* Pt12AlSn11Te12 (P1): r2SCAN+rVV10 density 10.49 g/cm³, energy above competing phases 23 meV/atom, cohesive energy 4.61 eV/atom, states at Fermi level 0.26 per eV per atom